crystal & symmetry & system & experiment & theory & remark & result \\
\hline
orthorhombic barium zinc fluoride & Cmc2_1 & - & refractive index = 1.507 (at 1060 nm, middle principal value) & r2SCAN, of the electrons alone, at long wavelengths & - & optical index n 1.552; birefringence magnitude 0.031 \\
monoclinic Ti2O3(CNO)2 & Cm & - & - & r2SCAN+rVV10 & - & mean atomic volume 13.0 Å^3/atom \\
LiCaLaSe3 & Imm2 & - & - & r2SCAN+rVV10 & - & density 4.49 g/cm³; decomposition energy (negative if stable) 36 meV atom⁻¹; E_coh per atom 4.78 eV atom⁻¹ \\
trigonal NaZr2N3 & P-3m1 & - & - & HSE06 hybrid DFT & - & calculated smallest valence-to-conduction band separation at the same k-point 3.44 eV \\
orthorhombic Ca3NiN & Cmcm & element: Ni & - & r2SCAN meta-GGA & - & mean Ni 2p3/2 core-level shift due to screening -0.02 eV \\
Sc2AlSi2 & P4/mbm & - & - & r2SCAN meta-GGA & - & density 3.32 g/cm³; decomposition energy (negative if stable) -24 meV atom⁻¹; density of states at the Fermi level 0.30 per eV per atom \\
tetragonal SrLa2Sc2O7 & I4/mmm & - & - & r2SCAN meta-GGA & without LO-TO splitting & highest Γ-point phonon frequency 705 cm-1 \\
rhombohedral SnF3 & R-3 & - & - & the Bethe-Salpeter equation (on r2SCAN's bands) & - & S1 exciton binding energy (BSE) 0.966 eV; E(first bright exciton) − E(S1) 0.000 meV; first bright exciton's total oscillator strength 2.64 per nm³; exciton singlet–triplet splitting 774.7 meV \\
orthorhombic TeSeO4 & Ima2 & - & - & HSE06 hybrid DFT & - & calculated energy band gap 4.19 eV \\
orthorhombic K2CoH5 & Immm & - & - & r2SCAN meta-GGA & - & mean atomic volume 13.9 Å^3/atom \\
ThCoB & P4/nmm & - & - & r2SCAN, from the optical spectrum & - & Drude plasma energy ħω_p 3.57 eV \\
triclinic CuPaCl6 & P1 & without spin polarization & - & r2SCAN meta-GGA & - & E_f -1.76 eV atom⁻¹ \\
Na2HfF6 & P21/c & - & - & r2SCAN meta-GGA & - & high-frequency relative permittivity 2.04; lowest zone-centre optical mode frequency 26 cm-1; ω_max(Γ) with LO–TO splitting 587 cm-1 \\
orthorhombic Ti2TaN3 & Immm & - & - & PBEsol, quasi-harmonic to first order & - & direction-averaged linear CTE at room temperature from PBEsol 7.6 ×10⁻⁶ K⁻¹; average linear thermal expansion coefficient from 300 to 1000 K calculated with PBEsol 9.1 ×10⁻⁶ K⁻¹; thermodynamic Gruneisen parameter γth from PBEsol at room temperature 2.13; αV BT (300 K, PBEsol) 7.02 MPa/K \\
BaSrIn2O5 & P4/mmm & - & - & r2SCAN meta-GGA & - & density 6.34 g/cm³; E_coh per atom 4.86 eV atom⁻¹ \\
tetragonal SrPt2Ge2 & I4/mmm & - & - & r2SCAN meta-GGA & - & density 10.30 g/cm³; decomposition energy (negative if stable) 68 meV atom⁻¹; E_coh per atom 4.97 eV atom⁻¹; density of states at the Fermi level 0.49 per eV per atom \\
trigonal potassium aluminium molybdate & P-3m1 & - & - & HSE06 hybrid DFT & - & calculated smallest valence-to-conduction band separation at the same k-point 5.42 eV \\
tetragonal LiBe2AlTe4 & I-4 & carriers: holes & - & PBEsol, with HSE06's band energies & - & hole mobility along the highest-mobility axis (full matrix elements) 180 cm²/Vs; μp in the basal plane of a uniaxial (tetragonal, trigonal or hexagonal) crystal 180 cm²/Vs; hole mobility μh along the tetragonal, trigonal or hexagonal c axis 180 cm²/Vs; hole weighted mobility μw (mobility × DOS mass^(3/2)) 110 cm²/Vs; momentum scattering time of holes 56 fs; magnitude of the thermoelectric power α for hole doping of 10¹⁸ cm⁻³ within that model 410 μV K⁻¹ \\
chalcopyrite magnesium germanium diphosphide & - & - & MgGeP2 (sphalerite, F-43m): band gap = 2.0 eV & r2SCAN meta-GGA & - & calculated smallest valence-to-conduction band separation at the same k-point 1.73 eV \\
orthorhombic NaCuTiS3 & Pnma & - & - & r2SCAN meta-GGA & - & mean atomic volume 18.4 Å^3/atom \\
MgF2 & I41/amd & - & MgF2 (rutile, P42/mnm): electronic permittivity = 1.9 & r2SCAN meta-GGA & - & high-frequency relative permittivity 1.87 \\
tetragonal Cs2SbI5 & P4/mmm & - & - & r2SCAN meta-GGA & - & electron density-of-states effective mass 0.795 m₀; effective electron mass mn* in the direction of lowest mass 0.041 m₀; electron effective mass in the heaviest direction 4.666 m₀; energy of the next band above the CBM at the same k-point, relative to the CBM 2.32 eV; hole density-of-states effective mass 0.395 m₀; hole effective mass in the lightest direction 0.082 m₀ \\
orthorhombic aluminium arsenite & Pnma & - & - & DD-r2SCANH with spin-orbit coupling & - & calculated energy band gap 5.67 eV \\
Hf2TlC MAX phase & - & - & - & r2SCAN meta-GGA & - & magnetization M 0.00 Bohr magnetons per atom \\